Calculations on ordered Mo0.5W0.5O2Cl2 [Pm] with SCAN+rVV10 yield an energy of mixing ΔE_mix (reference states: WO2Cl2 and MoO2Cl2, both in space group Pmc21) of 2.160 meV per atom.